Simulation summary

| compound | space group | method | remark | result |
|---|---|---|---|---|
| NiY₂Sb | Pnma | r2SCAN | - | spontaneous magnetization 0.065 T; spin polarization at EF -33 % |
| Ga₂ZnMg₃ | Ibam | r2SCAN | - | Im ε_inter at ħω = 3 eV 13; Im ε_inter at ħω = 5 eV 2.4 |
| LaSiTe₃ | P2₁/c | r2SCAN+rVV10 | - | first-neighbor distance r(Si–Si) 2.31 Å; dNN(Si–Te) 2.49 Å; dNN(La–Te) 3.25 Å |
| SnCu₃Ba₄O₉ | Pm3̄n | r2SCAN | - | V/N 14.9 Å³ per atom |
| CsCmW₂O₈ | C2/c | r2SCAN | - | CBM effective mass 3.60 m_e |
| Er6CoBr10 | P-1 | r2SCAN+rVV10 | - | C44 15.8 GPa; C55 14.3 GPa; C66 14.7 GPa; C14 0.8 GPa; C15 0.1 GPa; C16 -1.3 GPa |
| W₂Ti₄C₃As₃ | C2/c | r2SCAN | - | Ti 3d electron count per atom (filled states) 2.9; occupied Ti 3d band centre relative to EF -3.00 eV; W 5d electron count per atom (filled states) 4.9; occupied W 5d band centre relative to EF -3.90 eV; C 2p electron count per atom (filled states) 3.3; occupied C 2p band centre relative to EF -4.50 eV |
| Zr₃Ge | P4₂/n | r2SCAN | metallic, and in good metals electrons carry most of the heat | Pugh's ductility index (B/G) 2.03; longitudinal speed of sound 5.30 km s⁻¹; vt 2.89 km s⁻¹; mean acoustic wave velocity 3.23 km s⁻¹; Debye temperature TD 348 K; κL,min 0.81 W/m·K |
| Zn₂Pd₂CaBa | P3̄m1 | r2SCAN | - | unscreened plasma frequency 4.13 eV; r.m.s. Fermi speed 6.49 ×10⁵ m/s; ρλ 20.2 ×10⁻¹⁶ Ω m²; ωp,min 1.94 eV; highest plasma frequency ωp in any direction 4.87 eV; figure of merit ρλ along the optimal transport axis 15.1 ×10⁻¹⁶ Ω m² |
| Ga₄PdRh₂Y | R3̄m | r2SCAN | - | λ_dip (reflectance) 420 nm; R at the reflectance dip 41 % |
| Ni₂CeLaGe₄ | Amm2 | r2SCAN | - | electric field gradient Vzz at La -3.38 ×10²¹ V/m²; electric field gradient asymmetry η at the lanthanum nucleus 0.80; La quadrupolar coupling magnitude 16.9 MHz; highest NQR transition frequency for La 3.36 MHz |
| Pd₂Ni₂TiZrHfAs₄ | Pm | r2SCAN | - | As 4p electron count per atom (filled states) 3.8; occupied As 4p band centre relative to EF -4.29 eV |
| AlRu₂B₂ | I4/mmm | r2SCAN | - | unscreened plasma energy of the conduction electrons 4.98 eV; minimum unscreened plasma energy over polarizations 0.66 eV; position of the lowest plasmon resonance 1.64 eV; transparency bandwidth above the plasmon resonance 0.00 eV; solar absorptance at zero transmittance 49 %; visible transmittance T_vis at a film thickness of 10 nm 35 % |
| Ga₂Ni₅La | Immm | r2SCAN | - | V/N 14.6 Å³ per atom |
| Al₄Pt₃IrY₂ | P4̄m2 | r2SCAN | - | Fermi-level DOS including spin-orbit effects 0.53 per eV per atom; E_coh with spin-orbit coupling 5.60 eV/atom |
| In₄Ag₂PdLa | R3̄m | r2SCAN | - | Ag 4d electron count per atom (filled states) 9.7; occupied Ag 4d band centre relative to EF -5.31 eV; In 5s electron count per atom (filled states) 1.2; occupied In 5s band centre relative to EF -5.80 eV; In 5p electron count per atom (filled states) 2.2; occupied In 5p band centre relative to EF -2.98 eV |
| Pt₄ZrHf₂Sb₄ | I4̄2m | r2SCAN | - | Hf 5d electron count per atom (filled states) 3.0; band center ε_5d − E_VBM of occupied Hf states -2.82 eV; Zr 4d electron count per atom (filled states) 3.0; band center ε_4d − E_VBM of occupied Zr states -2.47 eV; Pt 5d electron count per atom (filled states) 8.9; band center ε_5d − E_VBM of occupied Pt states -3.91 eV |
| InLa₃Si | Fmm2 | r2SCAN | - | In 5p electron count per atom (filled states) 2.2; occupied In 5p band centre relative to EF -1.30 eV; Si 3p electron count per atom (filled states) 3.0; occupied Si 3p band centre relative to EF -1.69 eV |
| InIr₆B₅ | C2/m | r2SCAN | - | unscreened plasma frequency 3.16 eV; r.m.s. Fermi speed 3.72 ×10⁵ m/s; ρλ 20.0 ×10⁻¹⁶ Ω m²; ωp,min 3.04 eV; highest plasma frequency ωp in any direction 3.24 eV; figure of merit ρλ along the optimal transport axis 18.8 ×10⁻¹⁶ Ω m² |
| Tl2NpO2F4 | C2/m | r2SCAN | - | V/N 17.8 Å³ per atom |
| Mo₂CrS₄ | C2/c | r2SCAN | - | unscreened plasma frequency 0.35 eV; r.m.s. Fermi speed 0.88 ×10⁵ m/s; ρλ 396 ×10⁻¹⁶ Ω m²; ωp,min 0.33 eV; highest plasma frequency ωp in any direction 0.38 eV; figure of merit ρλ along the optimal transport axis 334 ×10⁻¹⁶ Ω m² |
| AuPd₂Mg₃La₃ | P6̄2m | r2SCAN | - | C11 86.1 GPa; C12 43.9 GPa; C13 54.2 GPa; C33 94.0 GPa; C44 29.5 GPa |
| Ca2GdMoO6 | P21/c | r2SCAN+U | - | local magnetic moment on Gd 6.84 Bohr magnetons; local magnetic moment on Mo 0.54 Bohr magnetons |
| In₃Ta₄Zr₂C₃ | C2/c | r2SCAN | - | average net Bader charge per Zr atom 1.58 e; average net Bader charge per Ta atom 1.24 e; average net Bader charge per In atom -0.64 e; average net Bader charge per C atom -2.07 e |